Au2CuSn3 [P63/mmc], -2.25% biaxial strain in the (0001) plane, other dimensions held; r²SCAN; mean distance to the nearest neighbour: 2.672 Å; shortest distance from Cu to its first shell of neighbours: 2.611 Å; longest distance from Cu to its first shell of neighbours: 2.694 Å
Li2SrTaNbO7 [Cmcm, orthorhombic]; GGA-PBEsol; formation energy: -2.84 eV per atom